compound, symmetry, method, frequency of the lowest Γ-point optical mode (negative values denote imaginary frequencies) [cm^-1]
Au2 Mg1 Sn1 Zn1, "P3m1, trigonal", DFT-r2SCAN, 33.29